DFT results

Compound, Symmetry, experimental value, Theory, Result
Y₂Zr₃Ge₄, "P2₁/c, no. 14", -, r²SCAN, density 6.53 g/cm³; energy above competing phases -29 meV/atom; cohesive energy 5.52 eV/atom; states at Fermi level 0.61 per eV per atom
CdIn₂S₄, "Fd3̄m, no. 227", "density = 4.85 g/cm³ (cadmoindite, given as specific gravity)", r²SCAN, density 4.80 g/cm³; energy above competing phases -35 meV/atom; cohesive energy 3.34 eV/atom
MgPd₂Si, "Pnma, no. 62", -, r²SCAN, density 7.05 g/cm³; energy above competing phases 15 meV/atom; cohesive energy 4.32 eV/atom; states at Fermi level 0.37 per eV per atom
TlDyTe4, P4/nbm, -, r2SCAN+rVV10, density 7.42 g/cm³; energy above competing phases 5 meV/atom
NaGaTiO₄, "Pmmn, no. 59", -, r2SCAN+U, density 3.98 g/cm³; energy above competing phases 65 meV/atom
LaNiTeO₆, "P312, no. 149", -, r²SCAN, density 5.91 g/cm³; energy above competing phases -35 meV/atom; cohesive energy 5.03 eV/atom
Ruddlesden-Popper SrHo₂Al₂O₇, -, -, r²SCAN, density 7.36 g/cm³; energy above competing phases 4 meV/atom
TlNi₃S₃, "R3̄, no. 148", -, r2SCAN+rVV10, density 6.17 g/cm³; energy above competing phases 65 meV/atom; cohesive energy 4.16 eV/atom; states at Fermi level 0.59 per eV per atom